First-principles data

We ran PET-OMat-S (machine-learned potential) on HgZn3S3Te (space group R3m) and found that its cell volume per atom is 23.7 A^3/atom.

In the lab, unstrained RbF (NaCl structure, Fm-3m) shows a band gap of 10.3 eV. We ran PBEsol+SOC on B1 rubidium fluoride (+1% uniaxial strain along [110]) and found that its calculated direct band gap is 5.694 eV.